First-principles data

Task: estimate the r2SCAN+rVV10 result for PdGa2O5 (C2/c).
Answer: magnetic moment per atom 0.00 μB per atom

Task: estimate the r2SCAN+rVV10 result for PdFe2S4 (C2/m, #12).
Answer: mass per unit volume 5.04 g/cm³, signed distance to the hull of all other phases (positive above) 110 meV per atom, E_coh 4.22 eV/atom and DOS(E_F) 0.49 per eV per atom

Q: What does PBEsol+DMFT at 600 K with a fixed double counting give for Ge2VN4 (P63/mmc, #194) (double counting: fixed, bands: pbesol, kelvin: 600)?
A: The magnetic-ion contribution to the states at the poorer edge of the DMFT gap (0 if there is no gap or a wide band sets it) is 0.00 %.

Q: What does r2SCAN+rVV10 give for Ta2RuO7 (Pnma, #62)?
A: The mass per unit volume is 8.31 g/cm³, the signed distance to the hull of all other phases (positive above) is 46 meV per atom and the E_coh is 6.85 eV/atom.